DFT-r2SCAN predicts that FO₄Rb₃Se (space group P-43m, cubic) has a magnetization M of 0.00 μ_B/atom.
DFT-r2SCAN gives GaHSnSr (space group P3m1, trigonal) a magnetization M of 0.00 μ_B/atom.
r²SCAN+rVV10 predicts that BrClSn (space group P2₁/c, monoclinic) has a magnetization M of 0.00 μ_B/atom.
DFT-PBEsol gives BCsLi₂N₂ (space group I4/mmm, tetragonal) a magnetization M of 0.00 μ_B/atom.
r²SCAN+rVV10 predicts that Cl₆PaRb (space group R-3, rhombohedral) has a magnetization M of 0.00 μ_B/atom.
DFT-r2SCAN predicts that LuAlSi (space group Cmcm) has a magnetization M of 0.00 μ_B/atom.
DFT-r2SCAN predicts that Ra2PdH4 (space group Cmc21) has a magnetization M of 0.00 μ_B/atom.
DFT-PBE predicts that AsRuSc (space group Pnma, orthorhombic) has a magnetization M of 0.00 μ_B/atom.
DFT-r2SCAN predicts that Na₃Tl₄Tm (space group I-4m2, tetragonal) (remark: 4f moments left out) has a magnetization M of 0.00 μ_B/atom.
DFT-r2SCAN predicts that CaPdIn4 (space group Cmcm) has a magnetization M of 0.00 μ_B/atom.
rev-vdW-DF2 predicts that In₃TaTe₄ (space group I-43m, cubic) has a magnetization M of 0.00 μ_B/atom.
DFT-r2SCAN gives RuSi4 (space group R-3m) a magnetization M of 0.00 μ_B/atom.
DFT-r2SCAN predicts that H₂Pd₂Pt (space group Cc, monoclinic) has a magnetization M of 0.00 μ_B/atom.
DFT-r2SCAN gives BaS₃Sn (space group Pnma, orthorhombic) a magnetization M of 0.00 μ_B/atom.
r²SCAN+rVV10 predicts that TcO2F3 (space group P21/c) has a magnetization M of 0.00 μ_B/atom.
DFT-HSE06 gives K₂LuS₄Sc (space group R-3m, rhombohedral) a magnetization M of 0.00 μ_B/atom.
DFT-r2SCAN gives FeLi₃N₂ (space group Ibam, orthorhombic) a magnetization M of 0.00 μ_B/atom.
DFT-r2SCAN gives BeMn₂ (space group I4/mcm, tetragonal) a magnetization M of 0.00 μ_B/atom.
r²SCAN+rVV10 gives BaGe₂Mg₄ (space group P4₂/mnm, tetragonal) a magnetization M of 0.00 μ_B/atom.
DFT-HSE06 predicts that LuTiNbO6 (space group P1) has a magnetization M of 0.00 μ_B/atom.
DFT-r2SCAN gives AlBeIr₂ (space group Fm-3m, cubic) a magnetization M of 0.00 μ_B/atom.
r²SCAN+rVV10 predicts that Na2Li4S3 (space group I4/mmm) has a magnetization M of 0.00 μ_B/atom.
DFT-r2SCAN predicts that MgIrZn2 (space group Fm-3m) has a magnetization M of 0.00 μ_B/atom.
DFT-r2SCAN gives LiMgSn (space group F-43m, cubic) a magnetization M of 0.00 μ_B/atom.
r²SCAN+rVV10 predicts that BO₂Tl (space group P2₁, monoclinic) has a magnetization M of 0.00 μ_B/atom.
rev-vdW-DF2 predicts that CsF₃Sn (space group R3m, rhombohedral) has a magnetization M of 0.00 μ_B/atom.
DFT-r2SCAN predicts that InPb₂Sc (space group P4/mmm, tetragonal) has a magnetization M of 0.00 μ_B/atom.
DFT-r2SCAN gives Be₃PtSc₃Si₂ (space group P-62m, hexagonal) a magnetization M of 0.00 μ_B/atom.
DFT-PBEsol predicts that Zr7Zn (space group Cmm2) has a magnetization M of 0.00 μ_B/atom.
r²SCAN+rVV10 predicts that LiHfNSe (space group Pmmn) has a magnetization M of 0.00 μ_B/atom.
DFT-r2SCAN predicts that InNiSn₃Sr (space group Cmcm, orthorhombic) has a magnetization M of 0.00 μ_B/atom.
r²SCAN+rVV10 gives ZrRuSb (space group F-43m) a magnetization M of 0.00 μ_B/atom.